First-principles data

hexagonal AlAsC2Nb4 in #187 by DFT (r2SCAN) => Vzz at the As nucleus -4.95 ×10²¹ V/m², arsenic electric field gradient (EFG) asymmetry parameter 0.00, magnitude of CQ(As) 37.2 MHz, position of the highest-frequency peak in the arsenic NQR spectrum 18.6 MHz
AgGe2AsSe6 in C2/c by r2SCAN+rVV10 => Vzz at the As nucleus -9.86 ×10²¹ V/m², arsenic electric field gradient (EFG) asymmetry parameter 0.20, magnitude of CQ(As) 74.2 MHz, position of the highest-frequency peak in the arsenic NQR spectrum 37.3 MHz
monoclinic Cl5NaRbSc in #15 by r2SCAN+rVV10 => Vzz at the Rb nucleus -3.65 ×10²¹ V/m², rubidium electric field gradient (EFG) asymmetry parameter 0.48, magnitude of CQ(Rb) 11.8 MHz, position of the highest-frequency peak in the rubidium NQR spectrum 6.10 MHz, Vzz at the Na nucleus 0.89 ×10²¹ V/m², sodium electric field gradient (EFG) asymmetry parameter 0.35
monoclinic HfPb3Se6Tl2 in #12 by r2SCAN+rVV10 => Vzz at the Tl nucleus 4.11 ×10²¹ V/m², thallium electric field gradient (EFG) asymmetry parameter 0.20, Vzz at the Hf nucleus 9.43 ×10²¹ V/m², hafnium electric field gradient (EFG) asymmetry parameter 0.11, magnitude of CQ(Hf) 768 MHz, position of the highest-frequency peak in the hafnium NQR spectrum 164 MHz
tetragonal CuInPdPt in #119 by DFT (r2SCAN) => Vzz at the Pd nucleus 6.36 ×10²¹ V/m², palladium electric field gradient (EFG) asymmetry parameter 0.00, magnitude of CQ(Pd) 101 MHz, position of the highest-frequency peak in the palladium NQR spectrum 30.4 MHz, Vzz at the Cu nucleus -2.11 ×10²¹ V/m², copper electric field gradient (EFG) asymmetry parameter 0.00
monoclinic Br2GeSr4Te in #10 by r2SCAN+rVV10 => Vzz at the Ge nucleus 4.10 ×10²¹ V/m², germanium electric field gradient (EFG) asymmetry parameter 0.25, magnitude of CQ(Ge) 19.4 MHz, position of the highest-frequency peak in the germanium NQR spectrum 3.22 MHz, Vzz at the Te nucleus 5.66 ×10²¹ V/m², tellurium electric field gradient (EFG) asymmetry parameter 0.55
triclinic Cu5Pt4Rh in #2 by DFT (r2SCAN) => Vzz at the Rh nucleus 3.73 ×10²¹ V/m², rhodium electric field gradient (EFG) asymmetry parameter 0.69
orthorhombic Au2ZnZr in #59 by DFT (r2SCAN) => Vzz at the Zr nucleus -0.51 ×10²¹ V/m², zirconium electric field gradient (EFG) asymmetry parameter 0.25, magnitude of CQ(Zr) 2.18 MHz, position of the highest-frequency peak in the zirconium NQR spectrum 0.647 MHz, Vzz at the Zn nucleus -0.68 ×10²¹ V/m², zinc electric field gradient (EFG) asymmetry parameter 0.09
trigonal BaSi2SrZn2 in #164 by DFT (r2SCAN) => Vzz at the Ba nucleus -7.44 ×10²¹ V/m², barium electric field gradient (EFG) asymmetry parameter 0.00, magnitude of CQ(Ba) 42.4 MHz, position of the highest-frequency peak in the barium NQR spectrum 21.2 MHz, Vzz at the Sr nucleus -1.31 ×10²¹ V/m², strontium electric field gradient (EFG) asymmetry parameter 0.00
ZrTiCr4 in P-3m1 by DFT (r2SCAN) => Vzz at the Zr nucleus 0.64 ×10²¹ V/m², zirconium electric field gradient (EFG) asymmetry parameter 0.58, magnitude of CQ(Zr) 2.73 MHz, position of the highest-frequency peak in the zirconium NQR spectrum 0.775 MHz, Vzz at the Ti nucleus 0.25 ×10²¹ V/m², titanium electric field gradient (EFG) asymmetry parameter 0.41
monoclinic In8Mg2Sn in #12 by DFT (r2SCAN) => Vzz at the Mg nucleus 0.24 ×10²¹ V/m², magnesium electric field gradient (EFG) asymmetry parameter 0.73, magnitude of CQ(Mg) 1.14 MHz, position of the highest-frequency peak in the magnesium NQR spectrum 0.315 MHz, Vzz at the Sn nucleus 4.68 ×10²¹ V/m², tin electric field gradient (EFG) asymmetry parameter 0.34
monoclinic AcAsCoO6 in #5 by r2SCAN+U => Vzz at the As nucleus 2.68 ×10²¹ V/m², arsenic electric field gradient (EFG) asymmetry parameter 0.10, magnitude of CQ(As) 20.2 MHz, position of the highest-frequency peak in the arsenic NQR spectrum 10.1 MHz
orthorhombic O10P2SrV2 in #43 by r2SCAN+U => Vzz at the Sr nucleus 6.31 ×10²¹ V/m², strontium electric field gradient (EFG) asymmetry parameter 0.69, magnitude of CQ(Sr) 46.6 MHz, position of the highest-frequency peak in the strontium NQR spectrum 7.45 MHz, Vzz at the V nucleus 2.38 ×10²¹ V/m², vanadium electric field gradient (EFG) asymmetry parameter 0.36
HfVCu2Ge4 in P4mm by DFT (r2SCAN) => Vzz at the Hf nucleus 3.35 ×10²¹ V/m², hafnium electric field gradient (EFG) asymmetry parameter 0.00, magnitude of CQ(Hf) 273 MHz, position of the highest-frequency peak in the hafnium NQR spectrum 58.5 MHz, Vzz at the V nucleus -2.45 ×10²¹ V/m², vanadium electric field gradient (EFG) asymmetry parameter 0.00
rhombohedral AsSb3Te3 in #166 by r2SCAN+rVV10 => Vzz at the As nucleus -5.90 ×10²¹ V/m², arsenic electric field gradient (EFG) asymmetry parameter 0.00, magnitude of CQ(As) 44.4 MHz, position of the highest-frequency peak in the arsenic NQR spectrum 22.2 MHz
monoclinic Co4Ga2Zr3 in #12 by DFT (r2SCAN) => Vzz at the Ga nucleus 10.8 ×10²¹ V/m², gallium electric field gradient (EFG) asymmetry parameter 0.25, magnitude of CQ(Ga) 44.8 MHz, position of the highest-frequency peak in the gallium NQR spectrum 22.6 MHz